crystal; functional; remark; bond cleavage energy at 0 K [eV]
bond scission in a free Rh(SiH₃)(CO)₂ molecule to form Rh(SiH₃)(CO) and CO; CCSD(T)//ωB97X-D3(BJ); not checked against measurements; 1.50